Computed values

With HSE06@PBE, we obtain for the zincblende SiC (110) surface (6.2 Å film, hydrogen-capped) an electron affinity χ of 2.35 eV.
Calculations on a thin film exposing the (111) face of CdF₂ (about 10 Å thick, with Br for the outermost F) with PBE yield an electron affinity χ of 5.06 eV.
Calculations on a sheet of scacchite (MnCl2) (space group R-3m) (2 layers) with LDA (remark: not the ground state) yield an electron affinity χ of 5.11 eV.
Calculations on an isolated sheet of Pt₄Tl₂Bi₃I₃ (space group Cm) (2 layers) with r2SCAN+D3(BJ) (remark: doubtful) yield an electron affinity χ of 3.84 eV.
With TPSS, we obtain for an isolated sheet of antimonselite (Sb₂Se₃) (1 layer) an electron affinity χ of 4.37 eV. Experimentally, Sb2Se3 (Pnma) has an electron affinity of 4.15 eV.
Calculations on the Ge₂Si₅C (100) surface (space group I-4) (10.5 Å film) with SCAN yield an electron affinity χ of 4.50 eV.
With HSE06, we obtain for the (11-20) surface of CuPt-ordered In2PAs (space group R3m) (10.6 Å film) an electron affinity χ of 3.86 eV.
Calculations on the Al₄P₃Sb (11-20) surface (space group R3m) (8.0 Å film) with PBEsol yield an electron affinity χ of 4.41 eV.
Calculations on the In₂Al₃P₅ (100) surface (space group Imm2) (8.0 Å film) with PBE yield an electron affinity χ of 4.07 eV.
Calculations on the MgZnO₂ (10-10) surface (space group R-3m) (4.4 Å film) with HSE06@PBE yield an electron affinity χ of 3.12 eV.
Calculations on the (11-20) surface of Ge3SSeTe (space group P3m1) (4.0 Å film) with PBEsol yield an electron affinity χ of 3.92 eV.
With HSE06@PBE, we obtain for the CsInI₂ (10-10) surface (space group P-3m1) (13.4 Å film) an electron affinity χ of 2.47 eV.
Calculations on the BaNa₂S₂ (11-20) surface (space group P-3m1) (9.1 Å film) with PBE yield an electron affinity χ of 1.94 eV.
Calculations on the Bi₂O₂Se (101) surface (space group I4/mmm) (11.2 Å film) with HSE06@PBE yield an electron affinity χ of 3.08 eV.
Calculations on the (10-10) surface of wurtzite AlN (space group P63mc) (8.1 Å film) with PBE0@PBE yield an electron affinity χ of 2.41 eV. In the lab, AlN (wurtzite, P63mc) shows an electron affinity of 1.9 eV (298 K).
With BLYP, we obtain for an isolated sheet of WMoTe₄ an electron affinity χ of 3.56 eV.
With PBEsol, we obtain for the (100) surface of B3Al2As5 (space group C2) (12.4 Å film) an electron affinity χ of 3.62 eV.
With RPBE+D3, we obtain for the MgCdSSe (11-20) surface (space group P3m1) (6.2 Å film) an electron affinity χ of 3.51 eV.
Calculations on the (11-20) surface of InAlPAs (space group R3m) (16.3 Å film) with PBE yield an electron affinity χ of 4.07 eV.
With LDA, we obtain for the Cd₃HgTe₄ (010) surface (space group Cm) (4.6 Å film) an electron affinity χ of 3.29 eV.
With HSE06@PBE, we obtain for a neutral S-on-Se antisite in a sheet of Ga2SeS (36-atom cell) (remark: doubtful) an electron affinity χ of 3.23 eV.
Calculations on the YAlO₃ (11-20) surface (space group R-3c) (7.9 Å film) with PBEsol yield an electron affinity χ of 2.54 eV.
Calculations on the GeSiO₄ (001) surface (space group P-42₁m) (11.2 Å film) with PBEsol yield an electron affinity χ of 5.39 eV.
Calculations on the LiBeP (100) surface (space group P4/nmm) (3.6 Å film) with HSE06@PBE yield an electron affinity χ of 2.03 eV.
With r2SCAN, we obtain for the pyrite-type FeSe₂ (001) surface (5.7 Å film) (remark: doubtful) an electron affinity χ of 4.54 eV.
Calculations on the (10-10) surface of MgZnSe2 (space group P63mc) (7.2 Å film) with PBE yield an electron affinity χ of 4.07 eV.
With rev-vdW-DF2, we obtain for the 4H-Ge (0001) surface (space group P6₃/mmc) (13.3 Å film, hydrogen-capped) an electron affinity χ of 4.47 eV.
Calculations on the (11-20) surface of Ag2ClBr (space group R-3m) (6.1 Å film) with HSE06@PBE yield an electron affinity χ of 4.49 eV.
Calculations on the (010) surface of SnGeO4 (space group P21212) (10.2 Å film) with PBEsol yield an electron affinity χ of 6.18 eV.
Calculations on the In₃Ga₃Sb₂As₄ (010) surface (space group Cm) (6.4 Å film) with LDA yield an electron affinity χ of 4.64 eV.
Calculations on the (100) surface of Zn5Se4Te (space group I-4m2) (4.1 Å film) with PBEsol yield an electron affinity χ of 3.35 eV.
With PBE, we obtain for the zincblende AlAs (110) surface (space group F-43m) (4.1 Å film) an electron affinity χ of 3.70 eV. When AlAs (F-43m) is measured, the electron affinity is 3.5 eV (300 K).